Computed values

compound, symmetry, case, theory, result
WVSi2C4, P3m1, -, vdW-DF-cx, N(E) within ~0.2 eV of E_F 0.391 states/eV per atom
AlGaAg2Sr, No. 44, on the lattice of SrAg2GaSn, HSE06, N(E) within ~0.2 eV of E_F 0.360 states/eV per atom
AgScSSe, No. 8, -, r2SCAN, direction-averaged hole mass m_h (harmonic mean) 0.342 m0
SnSr6GeNF, No. 216, on the lattice of Sr6SnPbNF, r2SCAN0, calculated minimum direct band gap 1.192 eV